Computed values

[DFT (PBEsol)] NaCl-type cadmium selenide, Cr_Cd, 1 in 27 (remark: doubtful: the moment doesn't fit the electron count, so bands are partly filled on this k-mesh): electronic DOS in a window of about ±0.4 eV centered on the Fermi energy = 0.132 states/eV per atom, DOS spin polarization near E_F = 9.54 %, M_tot per cell = 3.012 Bohr magnetons, largest local spin magnetic moment μ_spin = 2.992 Bohr magnetons
[DFT (PBEsol)] Mo-Pt-Ag compound Mo6PtAg in #200, neutral Ag_Pt, 32-atom cell: electronic DOS in a window of about ±0.4 eV centered on the Fermi energy = 0.867 states/eV per atom
[DFT-LDA] rock-salt scandium nitride in #225: electronic DOS in a window of about ±0.4 eV centered on the Fermi energy = 0.042 states/eV per atom
[r²SCAN+SOC] AuCu4 in Immm, neutral Au-on-Cu antisite (next to 1 Au and 11 Cu), 35-atom cell: electronic DOS in a window of about ±0.4 eV centered on the Fermi energy = 0.281 states/eV per atom
[DFT (PBEsol)] Mg-Ir-In compound MgIr2In in #225, neutral V_In, 32-atom cell: electronic DOS in a window of about ±0.4 eV centered on the Fermi energy = 0.646 states/eV per atom
[r2SCAN meta-GGA] La3Pd3Ag3Al5Ga in #3, far pair: electronic DOS in a window of about ±0.4 eV centered on the Fermi energy = 0.608 states/eV per atom, pair binding energy (negative = bound) = 0.030 eV
[DFT (PBEsol)] ordered Zr0.5Ti0.5Au3 in #12, neutral V_Zr, 32-atom cell: electronic DOS in a window of about ±0.4 eV centered on the Fermi energy = 0.633 states/eV per atom
[r²SCAN+SOC] A15 Nb3Pt: electronic DOS in a window of about ±0.4 eV centered on the Fermi energy = 1.048 states/eV per atom
[DFT (PBEsol)] Ba-Sr-Pd compound BaSr2Pd in #63: electronic DOS in a window of about ±0.4 eV centered on the Fermi energy = 0.727 states/eV per atom
[DFT (PBEsol)] Ca2Pt4GaSn3 in P-4m2, neutral H interstitial, 30-atom cell: electronic DOS in a window of about ±0.4 eV centered on the Fermi energy = 0.456 states/eV per atom
[HISS] ordered W0.75Mo0.25 in #225 (remark: doubtful): electronic DOS in a window of about ±0.4 eV centered on the Fermi energy = 0.297 states/eV per atom
[r2SCAN meta-GGA] Fe-Pt-Mn-Ni compound FePtMn3Ni3 in #6 (remark: doubtful: the cells may differ in a second way, such as a distortion that only some of them made, so their differences needn't come from the stated change): electronic DOS in a window of about ±0.4 eV centered on the Fermi energy = 0.748 states/eV per atom, DOS spin polarization near E_F = -42.54 %, largest local spin magnetic moment μ_spin = 3.563 Bohr magnetons